Calculated properties

Task: estimate the r2SCAN result for intermetallic MgTaCo2 (space group P4/mmm).
Answer: wavenumber of the lowest-lying optical phonon at the Brillouin zone centre (negative if imaginary) 152.3 cm-1